DFT results

| formula | symmetry | case | theory | remark | result |
|---|---|---|---|---|---|
| scheelite-type GeO4U | - | - | PBEsol+U | - | highest spin magnetic moment among all atomic sites 2.039 μ_B |
| (010) BaCrCuTe3 surface | P2_1/m | 4.2 Å thick film | PBEsol+SOC | - | highest spin magnetic moment among all atomic sites 3.144 μ_B; largest magnitude of the atomic orbital moment μ_L 0.022 μ_B |
| Cr3KO8 | P-1 | - | PBEsol+U | - | highest spin magnetic moment among all atomic sites 2.756 μ_B |
| F3FrMn | Pm-3m | - | DFT-r2SCAN | - | highest spin magnetic moment among all atomic sites 4.471 μ_B |
| ordered Cd0.25Zn0.75Se | P-4m2 | Sb atom occupying a Zn lattice site (site 1 of 2), doped with 4.17% antimony | DFT-HSE06 | - | highest spin magnetic moment among all atomic sites 0.015 μ_B |
| Bi2O2Se | I4/mmm | Zn atom occupying a Bi lattice site, on 1 of 10 sublattice sites | DFT-r2SCAN | - | highest spin magnetic moment among all atomic sites 0.199 μ_B |
| Cs2IrOCl5 | Cmcm | - | DFT-r2SCAN | - | highest spin magnetic moment among all atomic sites 0.880 μ_B |
| NiWO4 | P21/c | (010) surface, 4.7 Å film | DFT-r2SCAN | - | highest spin magnetic moment among all atomic sites 1.673 μ_B |
| Ti3WO8 | P2 | - | DFT-HSE06 | - | highest spin magnetic moment among all atomic sites 1.222 μ_B |
| (110) CoMnO4 surface | Imma | 6.0 Å thick film | DFT-r2SCAN | - | highest spin magnetic moment among all atomic sites 2.624 μ_B |
| Ba2CoO6U | Fm-3m | - | DFT-HSE06 | - | highest spin magnetic moment among all atomic sites 2.651 μ_B |
| B4 MgSe | - | C atom occupying a Se lattice site, on 1 of 24 sublattice sites | DFT (LDA) | doubtful: differences from other cells or methods may come from unequal k-meshes, smearings or other settings | highest spin magnetic moment among all atomic sites 0.669 μ_B |
| Fr2MoOCl5 | I4mm | (100) surface, 3.6 Å film | r²SCAN+D3(BJ)-ATM | - | highest spin magnetic moment among all atomic sites 0.467 μ_B |
| K2MnI2Cl4 | I4/mmm | - | DFT-PBEsol | - | highest spin magnetic moment among all atomic sites 2.930 μ_B |
| BaIrPdO6 | P312 | - | HSE12s | - | highest spin magnetic moment among all atomic sites 1.416 μ_B |
| IrRhW2 | - | film, in (110) orientation,, about 8 Å thick, with cobalt in place of the outermost rhodium | HSEsol | doubtful | highest spin magnetic moment among all atomic sites 1.788 μ_B |